Compound  Symmetry  System  Functional  Remark  Result
Mg3Cd3Hg9P2Te13  P1  pair in the far arrangement  N12  doubtful: it includes the strain energy of another functional's geometry  E_int of the pair (< 0 for attraction) -0.264 eV
Ti7Sn4  R-3m  -  DFT-LDA  doubtful: it includes the strain energy of another functional's geometry  ΔEf -0.4 eV per atom
MgPdGa  P-62m  -  r²SCAN+SOC  doubtful: it includes the strain energy of another functional's geometry  ΔEf -0.6 eV per atom
ordered Sn0.4Ge0.2Si0.4  P1  neutral vacant Si site (site 3 of 4), pure-element reservoirs, 30-atom supercell  GGA-PBEsol  doubtful  defect formation enthalpy ΔHf 2.0 eV
ZrSn3S8  P-3m1  S-site Se (site 4 of 4), 1/24 substitution  r²SCAN+D3(BJ)  -  unit cell dimension a 3.668 Å; unit-cell parameter c 23.69 Å; avg. dopant–NN distance (3 neighbors) 2.679 Å; relative change in mean atomic volume 0.595 %
ordered VMoSi3.5Ge0.5  Cm  -  rSCAN  -  average DOS within approximately ±0.4 eV of the Fermi level 0.310 states/eV per atom
Fe2Co3  R-3m  -  PBEsol+DMFT  -  long-time d-shell moment in the paramagnet (maximum over sites) 2.156 Bohr magnetons; largest instantaneous d-shell magnetic moment 2.530 Bohr magnetons
RhCo4Pt3  C2/m  (010) facet, 4.0 Å thick film  WC  -  average DOS within approximately ±0.2 eV of the Fermi level 1.546 states/eV per atom; spin polarization near EF -54.22 %; largest on-site spin moment 2.107 Bohr magnetons
SnSSe  P2/m  sheet, 1 layer  DFT-LDA  -  IP 6.2 eV
Sc5SiSe4  -  (100) surface slab, slab thickness ca. 9 Å, Miller indices {310} in the underlying cubic lattice, Te substitution at the outermost Se positions  HSE  -  computed band gap 0.0 eV
delta-AuSn  P63/mmc  Si substituting for Sn, 6.25% Si  MS1  -  average DOS within approximately ±0.4 eV of the Fermi level 0.313 states/eV per atom
InSiS3  -  neutral antisite Si on the In sublattice in a sheet, calculated in a cell of 30 atoms  HSE  doubtful  EA 4.5 eV